Within HSEsol, a thin (110)-oriented layer of Au$_4$PdCa$_5$ (about 8 Å thick) is found to have a theoretical band-gap energy of 0.0 eV. Within PBEsol, In$_2$Ag$_3$Ca$_2$ (No. 12) is found to have a theoretical band-gap energy of 0.0 eV.